Computed values

We ran DFT-PBEsol on anatase-type stannic oxide (fixed ZrO2 cell) (remark: doubtful) and found that its mh* (harmonic average over directions) is 4.860 m₀.
We ran DFT-HSE06 on Na2PtC6N6 [P-31m, no. 162] (biaxially strained by +0.5% in the (0001) plane) (remark: doubtful) and found that its mh* (harmonic average over directions) is 3.974 m₀.
We ran DFT (LDA) on CH7N7O4 [Pc, no. 7] (1 GPa) (remark: doubtful) and found that its mh* (harmonic average over directions) is 4.260 m₀.
When C2H9N4Te4P [Cc, no. 9] is calculated with DFT (LDA), the mh* (harmonic average over directions) is 0.818 m₀.
When C16H10ZnN4O2 [P-1, no. 2] (1 GPa) is calculated with r2SCAN+D3(BJ), the mh* (harmonic average over directions) is 1.976 m₀.
When C26H12Se8 [P-1, no. 2] is calculated with PBEsol+D3(BJ), the mh* (harmonic average over directions) is 2.171 m₀.
When Na2BaSrB2O6 [Cm] (+1% biaxial strain in the (100) plane) is calculated with DFT-PBEsol (remark: doubtful), the mh* (harmonic average over directions) is 2.426 m₀.
We ran PBEsol+D3 on Ba2SOCl2 [C2] (remark: doubtful) and found that its mh* (harmonic average over directions) is 2.659 m₀.
When CdGa2S2Se2 [P1, no. 1] is calculated with r2SCAN+rVV10, the mh* (harmonic average over directions) is 0.476 m₀.
When CaPdO3 [P63/mmc, no. 194] (8 GPa) is calculated with DFT-PBEsol, the mh* (harmonic average over directions) is 1.865 m₀.
We ran r2SCAN+D3(BJ) on Hf2Zr2S7Se [P3m1, no. 156] (under uniaxial strain of +1% in the [0001] direction) and found that its mh* (harmonic average over directions) is 0.333 m₀, its strain energy is 0.171 meV per atom and its axial stress under uniaxial loading (tensile positive) is 0.344 GPa.
When scheelite lutetium vanadate (+0.75% shear deformation between [001] and [100]) is calculated with DFT-PBEsol, the mh* (harmonic average over directions) is 1.998 m₀, the strain energy is 0.119 meV per atom and the shearing stress is 0.445 GPa.
When Ga4PAsSb2 [Amm2, no. 38] is calculated with DFT-r2SCAN, the mh* (harmonic average over directions) is 0.082 m₀ and the median ħω of optical transitions is 3.764 eV.
When NbOBrI2 [C2/m, no. 12] (under biaxial strain of +1% in the (010) plane, other dimensions fixed) is calculated with rev-vdW-DF2, the mh* (harmonic average over directions) is 1.179 m₀, the strain energy is 0.454 meV per atom and the mean biaxial stress (tension positive) is 0.324 GPa.
We ran DFT-r2SCAN on Al7Sb5As2 [R3m, no. 160] and found that its mh* (harmonic average over directions) is 0.256 m₀.
When Na3Ag3Bi2 [R-3m, no. 166] is calculated with DFT-r2SCAN, the mh* (harmonic average over directions) is 0.226 m₀ and the median ħω of optical transitions is 1.951 eV.